Computed values

SnP₂O₇ (P2₁/c, No. 14) was studied in G0W0 with spin-orbit coupling, where its calculated band gap equals 7.88 eV.
Within r2SCAN+rVV10, AgAuAs₂Te₂ (P-1, No. 2) is found to have a calculated band gap of 0.31 eV.
Na₆LiSc₁₄As₇S₁₄ (R-3, No. 148) was studied in r2SCAN+rVV10, where its shear modulus μ equals 41 GPa and its Young's modulus (Y) equals 101 GPa.
La₂GaGe₂ (lanthanum gallium germanide) (C2/m, No. 12) was studied in DFT-r2SCAN, where its total magnetic moment per atom equals 0.00 μB per atom.
TiNb₅SnTe (titanium niobium tin telluride) (Fmmm, No. 69) was studied in r2SCAN+rVV10 (remark: with spin-orbit coupling), where its energy above the lowest-energy combination of other phases equals 41 meV/atom.
Within DFT-r2SCAN, the (001) surface of Ga2OF4 (P21/c) is found to have a specific surface energy of 0.48 J/m2.
MgAl₂GeO₆ (R3, No. 146) was studied in r2SCAN+U, where its calculated smallest valence-to-conduction band separation at the same k-point equals 5.37 eV.
Within DFT-r2SCAN, BaCu₂ intermetallic (P6/mmm, No. 191) is found to have a total magnetic moment per atom of 0.00 μB per atom.